Simulation summary

Crystal  Case  Theory  Remark  Result
H interstitial in low-density amorphous InGaZnO4 (5.53 g/cm³)  EF at CBM, ½H2 as reference state, 168-atom structure no. 7  HISS  a learned potential made the glass; not checked against measurements  formation energy at the most stable site (charge +1) -0.80 eV; formation energy at the most stable site (charge -1, counting only the hydride at -1) -0.34 eV
V_O in a-In-Zn-O (In:Zn = 5:1)  EF at CBM, ½O2 as reference state, 174-atom structure no. 5  HSE06 (relaxed in HSE06)  a learned potential made the glass; not checked against measurements  formation energy at the most stable site (charge 0) 2.18 eV
interstitial H in amorphous In2O3  180-atom sample no. 3, Fermi level at the conduction band minimum, against ½H2  DFT-HSE06  a learned potential made the glass; not checked against measurements; includes a lasting rearrangement of the glass  formation energy at the most stable site (charge -1, as a hydroxyl beside two trapped electrons) -0.38 eV
interstitial H in amorphous In-Ga-Zn oxide (In:Ga:Zn = 2:3:1)  174-atom sample no. 5, Fermi level at the conduction band minimum, against ½H2  HSE06 (relaxed in HSE06)  a learned potential made the glass; not checked against measurements  formation energy at the most stable site (charge +1) -1.06 eV; formation energy at the most stable site (charge -1, counting only the hydride at -1) 0.62 eV
hydrogen interstitial (H_i) in a-In-Ga-Zn-O with In:Ga:Zn = 5:1:3  EF at CBM, ½H2 as reference state, 168-atom structure no. 4  DFT-HSE06  a learned potential made the glass; not checked against measurements  formation energy at the most stable site (charge +1) -1.33 eV; formation energy at the most stable site (charge -1, counting only the hydride at -1) 0.99 eV
interstitial hydrogen in amorphous indium zinc oxide (In:Zn = 1:1)  EF at CBM, ½H2 as reference state, 162-atom structure no. 7  DFT-r2SCAN  a learned potential made the glass; not checked against measurements; the trap may ionise in a larger cell; includes a lasting rearrangement of the glass  formation energy at the most stable site (charge -1, as a hydroxyl beside two trapped electrons) 0.64 eV
hydrogen interstitial (H_i) in a-In-Sn-Zn-O with In:Sn:Zn = 3:1:2  EF at CBM, ½H2 as reference state, 145-atom structure no. 1  DD-PBE0  a learned potential made the glass; not checked against measurements; includes a lasting rearrangement of the glass  formation energy at the most stable site (charge -1, as a hydroxyl beside two trapped electrons) -0.34 eV
interstitial H in amorphous In-Ga-Zn oxide (In:Ga:Zn = 3:2:1)  174-atom sample no. 8, Fermi level at the conduction band minimum, against ½H2  HSE06 (relaxed in HSE06)  a learned potential made the glass; not checked against measurements  formation energy at the most stable site (charge +1) -0.93 eV; formation energy at the most stable site (charge -1, counting only the hydride at -1) 0.39 eV
interstitial H in amorphous In-Ga oxide (In:Ga = 1:1)  180-atom sample no. 1, Fermi level at the conduction band minimum, against ½H2  DD-PBE0  a learned potential made the glass; not checked against measurements  formation energy at the most stable site (charge +1) -0.75 eV; formation energy at the most stable site (charge -1, counting only the hydride at -1) 0.42 eV
interstitial hydrogen in amorphous indium gallium oxide (In:Ga = 1:2)  EF at CBM, ½H2 as reference state, 180-atom structure no. 8  DFT-HSE06  a learned potential made the glass; not checked against measurements; includes a lasting rearrangement of the glass  formation energy at the most stable site (charge -1, as a hydroxyl beside two trapped electrons) -0.10 eV
interstitial H in amorphous In-Ga oxide (In:Ga = 1:5)  180-atom sample no. 8, Fermi level at the conduction band minimum, against ½H2  DFT-HSE06  a learned potential made the glass; not checked against measurements  formation energy at the most stable site (charge +1) -0.54 eV; formation energy at the most stable site (charge -1, counting only the hydride at -1) 0.41 eV; formation energy at the most stable site (charge -1, as a hydroxyl beside two trapped electrons) -0.29 eV
hydrogen interstitial (H_i) in a-In-Ga-Zn-O with In:Ga:Zn = 3:1:1  EF at CBM, ½H2 as reference state, 168-atom structure no. 6  DFT-r2SCAN  a learned potential made the glass; not checked against measurements; the trap may ionise in a larger cell  formation energy at the most stable site (charge -1, as a hydroxyl beside two trapped electrons) 0.25 eV
V_O in a-Ga-Zn-O (Ga:Zn = 2:1)  EF at CBM, ½O2 as reference state, 168-atom structure no. 6  HISS  a learned potential made the glass; not checked against measurements  formation energy at the most stable site (charge +2) 4.90 eV
missing oxygen atom in amorphous In-Ga-Zn oxide with In, Ga and Zn in the atomic ratio 1:1:2  EF at CBM, ½O2 as reference state, 162-atom structure no. 1  DFT-HSE06  a learned potential made the glass; not checked against measurements  formation energy at the most stable site (charge 0) 2.14 eV
hydrogen interstitial (H_i) in a-In-Ga-Zn-O with In:Ga:Zn = 1:3:2  EF at CBM, ½H2 as reference state, 168-atom structure no. 3  DFT-HSE06  a learned potential made the glass; not checked against measurements  formation energy at the most stable site (charge +1) -1.03 eV; formation energy at the most stable site (charge -1, counting only the hydride at -1) 0.69 eV; formation energy at the most stable site (charge -1, as a hydroxyl beside two trapped electrons) 0.09 eV
V_O in a-In-Zn-O (In:Zn = 1:5)  EF at CBM, ½O2 as reference state, 150-atom structure no. 3  DFT-HSE06  a learned potential made the glass; not checked against measurements  formation energy at the most stable site (charge 0) 2.66 eV